{"compound": "As3 B2 K6 P1", "space_group": "P1, No. 1", "method": "HISS", "remark": "doubtful: it includes the strain energy of another functional's geometry", "mixing energy relative to K₃BP₂ and K₃BAs₂ in the C2/c structure [meV atom⁻¹]": 0.140}